Computed values

1. Mg4Sc3Ag (P4/mmm), (110) surface, 4.9 Å film: r²SCAN density of states N(E) averaged over approximately E<sub>F</sub> ± 0.2 eV 1.261 states/eV per atom
2. Bi<sub>2</sub>SnZn (#122): HSE12s density of states N(E) averaged over approximately E<sub>F</sub> ± 0.2 eV 0.023 states/eV per atom
3. (001) LaPb surface (#141), 11.0 Å thick film: HSE12 density of states N(E) averaged over approximately E<sub>F</sub> ± 0.2 eV 0.527 states/eV per atom
4. IrB3 (P-6m2), (11-20) surface, 8.7 Å film: r²SCAN density of states N(E) averaged over approximately E<sub>F</sub> ± 0.2 eV 0.385 states/eV per atom
5. BiSe<sub>4</sub>Te (#10): rVV10 density of states N(E) averaged over approximately E<sub>F</sub> ± 0.2 eV 0.556 states/eV per atom
6. Sc5BiSe4 (Immm), (010) surface, 8.3 Å film: HSEsol density of states N(E) averaged over approximately E<sub>F</sub> ± 0.2 eV 0.424 states/eV per atom
7. MnTiW<sub>2</sub> (#129): r²SCAN density of states N(E) averaged over approximately E<sub>F</sub> ± 0.2 eV 0.509 states/eV per atom
8. (001) dinickel boride surface (#62), 12.5 Å thick film: r2SCAN+rVV10 density of states N(E) averaged over approximately E<sub>F</sub> ± 0.2 eV 0.573 states/eV per atom
9. (001) Ca<sub>4</sub>Mg surface (#114), 15.4 Å thick film: GGA-PBEsol (remark: doubtful) density of states N(E) averaged over approximately E<sub>F</sub> ± 0.2 eV 1.246 states/eV per atom
10. (010) C<sub>2</sub>SiTa surface (#8), 8.1 Å thick film: r2SCAN+SOC density of states N(E) averaged over approximately E<sub>F</sub> ± 0.2 eV 0.368 states/eV per atom
11. (110) PdY<sub>3</sub>Zn<sub>2</sub> surface (#123), 7.5 Å thick film: GGA-PBEsol (remark: doubtful) density of states N(E) averaged over approximately E<sub>F</sub> ± 0.2 eV 0.934 states/eV per atom
12. Ta3W2Mo (P2/m), (100) surface, 11.2 Å film: r2SCAN+SOC density of states N(E) averaged over approximately E<sub>F</sub> ± 0.2 eV 0.898 states/eV per atom
13. CeGe2Ir2(100) surface (P4/nmm, tetragonal), 8.4 Å thick film: SOGGA density of states N(E) averaged over approximately E<sub>F</sub> ± 0.2 eV 1.142 states/eV per atom, highest spin moment of any atom 0.032 Bohr magnetons
14. (110) HfRu<sub>4</sub>Zr<sub>5</sub> surface (#123), 9.1 Å thick film: r2SCAN+SOC density of states N(E) averaged over approximately E<sub>F</sub> ± 0.2 eV 0.689 states/eV per atom
15. (110) CaNRh surface (#123), 10.1 Å thick film: BLYP density of states N(E) averaged over approximately E<sub>F</sub> ± 0.2 eV 0.409 states/eV per atom
16. (001) Zn<sub>3</sub>Zr<sub>2</sub> surface (#63), 6.3 Å thick film: DFT-LDA density of states N(E) averaged over approximately E<sub>F</sub> ± 0.2 eV 1.060 states/eV per atom